Simulation summary

An N atom (bonded to 3 C, and to Mo of the surface) of intact adsorbed NMe3 on Mo(110), with half a layer of O in threefold hollows (2×1) (coverage 0.89 per nm²) was studied in r²SCAN+rVV10, where its smallest bond length d(N–C) equals 1.47 Å, its longest N-C bond distance equals 1.48 Å, its r(N_ads–Mo_surf) equals 2.64 Å and its height above the topmost non-hydrogen atom of the adsorbate-free surface equals 1.6 Å.

Within r²SCAN+rVV10, Ti-doped antipolar orthorhombic Pbca Hf0.5Zr0.5O2 with 12.5% of the cation sites occupied by Ti (zero stress, one Hf14Zr14Ti4O64 special quasirandom structure (SQS)) is found to have a CN_eff(Ti) of 6.5, a mean bond length around Ti of 2.042 Å, a CN_eff(Hf) of 6.9, a mean bond length around Hf of 2.130 Å, a CN_eff(Zr) of 6.8 and a mean bond length around Zr of 2.143 Å.

A Zn atom (neighbours O at 1.93, 1.96 and 1.98 Å; nearest metal Ga at 2.91 Å; 2.03 Å from the defect) at an O vacancy (charge +1; the missing O was bonded to 2 Ga and 1 Zn; nearest metals Ga at 1.9 Å, Zn at 2.0 Å, Ga at 2.2 Å, Ga at 3.7 Å and Zn at 3.9 Å) in amorphous 1:3:2 indium-gallium-zinc oxide was studied in LAK on r²SCAN geometries (remark: a learned potential made the glass; this form is never the stable one in HSE06), where its s-orbital spin population in the atom's PAW sphere equals 0.024 electrons, its p-projected spin density integrated over the atomic PAW sphere equals 0.030 electrons and its l = 2 spin population in the atom's PAW augmentation sphere equals 0.007 electrons.

A surface Si atom (bonded to 3 Si, and to C of the adsorbate; 0.1 Å above the adsorbate-free surface's top heavy atom) beside reacted C2H4 (turned into C2H5 (with H from the slab, on Si)) on Si(111), with one H on each top Si atom (coverage 0.87 per nm²) was studied in r²SCAN ΔSCF on r²SCAN+rVV10 geometries (remark: other products may be lower), where its BE(Si 2p3/2) relative to E_vac of the surface prior to adsorption (single-line experimental calibration) equals 104.10 eV, its silicon 2p3/2 core-electron binding energy shift (ΔCEBE) from the same level in the substrate equals 0.11 eV, its initial-state contribution to the substrate-referenced silicon 2p3/2 binding-energy shift equals -0.12 eV and its ΔBE_final(Si 2p3/2) vs. substrate peak equals 0.23 eV.